First-principles data

PBE0-D3(BJ) on r2SCAN+rVV10 geometries run on a-GeSe2, reaction Se-Se + H2 → Se-H + H-Se of one molecule with one Se-Se bond, average of 2 typical bonds (remark: barely checked against measurements; a learned potential made the glass; probably about 0.2 eV too low, to judge by coupled cluster on molecules) finished: transition-state energy (relative to the free gas and the empty glass) = 1.93 eV, activation barrier (from the molecule's lowest state beside the bond) = 2.00 eV